DFT results

crystal, space group, functional, net magnetization [Bohr magnetons per atom]
Ba2CuUO6, I4/m, r2SCAN+U, 0.00